## Hf5ZrSn2Ge in Amm2, -2.4% uniaxial strain along [010]
PBEsol results
electronic DOS in a window of about ±0.2 eV centered on the Fermi energy: 0.383 states/eV per atom
energy difference ΔE with respect to the unstrained lattice: 6.551 meV atom⁻¹
stress along the uniaxial loading direction (positive for tension): -4.152 GPa